Calculated properties

Compound  Space group  Functional  Result
zirconium tin oxide Zr3SnO8  P-43m  Boltzmann equation in r2SCAN  coherence fraction κ_C/(κ_P + κ_C) at 300 K from r2SCAN BTE calculations 16.00 %; κ_L,max/κ_L,min at 300 K (r2SCAN, BTE) 1.00; lowest directional κ_L at 300 K (r2SCAN) 4.20 W/(m·K); average phonon broadening relative to mode frequency at 300 K from the BTE with the r2SCAN functional 3.50 %; orientation-averaged phonon thermal conductivity at 300 K from r²SCAN Boltzmann transport calculations 4.17 W/(m·K)
Rb2TeS4  C2/m  Boltzmann equation in r2SCAN  coherence fraction κ_C/(κ_P + κ_C) at 300 K from r2SCAN BTE calculations 14.43 %; κ_L,max/κ_L,min at 300 K (r2SCAN, BTE) 2.66; lowest directional κ_L at 300 K (r2SCAN, phonon BTE) 0.59 W/(m·K); average phonon broadening relative to mode frequency at 300 K from the BTE with the r2SCAN functional 5.21 %; r2SCAN direction-averaged lattice thermal conductivity κ_L at 300 K 0.985 W/(m·K)
Sr2PBr  R-3m  Boltzmann equation in r2SCAN+rVV10  coherence fraction κ_C/(κ_P + κ_C) at 300 K from r2SCAN BTE calculations 2.53 %; maximum-to-minimum directional phonon thermal conductivity ratio at 300 K from vdW-corrected r²SCAN 1.62; minimum over directions of the lattice thermal conductivity (LTC) at 300 K using r²SCAN with a dispersion correction 1.77 W/(m·K); mean phonon Γ/ω (r2SCAN+vdW, 300 K) 1.7 %; orientation-averaged phonon thermal conductivity at 300 K from r²SCAN Boltzmann transport calculations 2.51 W/(m·K)
CsNa2Be6(BO3)5  C2  Boltzmann equation in r2SCAN  coherence fraction κ_C/(κ_P + κ_C) at 300 K from r2SCAN BTE calculations 41.88 %; ratio of the largest to the smallest principal lattice thermal conductivity at 300 K calculated with r2SCAN 1.52; lowest directional κ_L at 300 K (r2SCAN) 1.29 W/(m·K); average frequency-normalised phonon broadening at 300 K at the r2SCAN level 5.0 %; orientation-averaged phonon thermal conductivity at 300 K from r²SCAN Boltzmann transport calculations 1.68 W/(m·K)
Ca3CdS4  P-43m  Boltzmann equation in r2SCAN  coherence fraction κ_C/(κ_P + κ_C) at 300 K from r2SCAN BTE calculations 4.52 %; κ_L,max/κ_L,min at 300 K (r2SCAN, BTE) 1.00; lowest directional κ_L at 300 K (r2SCAN, phonon BTE) 5.50 W/(m·K); average phonon broadening relative to mode frequency at 300 K from the BTE with the r2SCAN functional 1.61 %; r2SCAN direction-averaged lattice thermal conductivity κ_L at 300 K 5.5 W/(m·K)
silver magnesium indium selenide AgMgInSe3  Cm  Boltzmann equation in r2SCAN  coherence fraction κ_C/(κ_P + κ_C) at 300 K from r2SCAN BTE calculations 5.25 %; κ_L,max/κ_L,min at 300 K (r2SCAN, BTE) 1.44; lowest directional κ_L at 300 K (r2SCAN, phonon BTE) 1.25 W/(m·K); average phonon broadening relative to mode frequency at 300 K from the BTE with the r2SCAN functional 4.01 %; r2SCAN direction-averaged lattice thermal conductivity κ_L at 300 K 1.5 W/(m·K)
ordered Sr0.75Ca0.25O  Cmmm  Boltzmann equation in r2SCAN  coherence fraction κ_C/(κ_P + κ_C) at 300 K from r2SCAN BTE calculations 5.00 %; κ_L,max/κ_L,min at 300 K (r2SCAN, BTE) 1.17; lowest directional κ_L at 300 K (r2SCAN, phonon BTE) 6.28 W/(m·K); average phonon broadening relative to mode frequency at 300 K from the BTE with the r2SCAN functional 3.10 %; r2SCAN direction-averaged lattice thermal conductivity κ_L at 300 K 6.91 W/(m·K)
CuBSeS  Cc  Boltzmann equation in r2SCAN  coherence fraction κ_C/(κ_P + κ_C) at 300 K from r2SCAN BTE calculations 1.60 %; κ_L,max/κ_L,min at 300 K (r2SCAN, BTE) 1.28; lowest directional κ_L at 300 K (r2SCAN, phonon BTE) 7.03 W/(m·K); average phonon broadening relative to mode frequency at 300 K from the BTE with the r2SCAN functional 1.65 %; orientation-averaged phonon thermal conductivity at 300 K from r²SCAN Boltzmann transport calculations 7.97 W/(m·K)
Ga2GeTe  I-42d  Boltzmann equation in r2SCAN  coherence fraction κ_C/(κ_P + κ_C) at 300 K from r2SCAN BTE calculations 1.53 %; κ_L,max/κ_L,min at 300 K (r2SCAN, BTE) 1.10; lowest directional κ_L at 300 K (r2SCAN, phonon BTE) 9.20 W/(m·K); average phonon broadening relative to mode frequency at 300 K from the BTE with the r2SCAN functional 0.93 %; r2SCAN direction-averaged lattice thermal conductivity κ_L at 300 K 9.8 W/(m·K)
sulvanite-type Cu3TaSe4  P-43m  Boltzmann equation in r2SCAN  coherence fraction κ_C/(κ_P + κ_C) at 300 K from r2SCAN BTE calculations 1.65 %; κ_L,max/κ_L,min at 300 K (r2SCAN, BTE) 1.00; lowest directional κ_L at 300 K (r2SCAN, phonon BTE) 5.66 W/(m·K); average phonon broadening relative to mode frequency at 300 K from the BTE with the r2SCAN functional 1.93 %; r2SCAN direction-averaged lattice thermal conductivity κ_L at 300 K 5.66 W/(m·K)
Mg3V2O8  Cmce  Boltzmann equation in r2SCAN  coherence fraction κ_C/(κ_P + κ_C) at 300 K from r2SCAN BTE calculations 6.00 %; κ_L,max/κ_L,min at 300 K (r2SCAN, BTE) 1.22; lowest directional κ_L at 300 K (r2SCAN, phonon BTE) 8.65 W/(m·K); average phonon broadening relative to mode frequency at 300 K from the BTE with the r2SCAN functional 1.40 %; orientation-averaged phonon thermal conductivity at 300 K from r²SCAN Boltzmann transport calculations 9.50 W/(m·K)
gadolinium tungsten oxide Gd2W2O9  P2_1/c  Boltzmann equation in r2SCAN  coherence fraction κ_C/(κ_P + κ_C) at 300 K from r2SCAN BTE calculations 21.27 %; average phonon broadening relative to mode frequency at 300 K from the BTE with the r2SCAN functional 2.53 %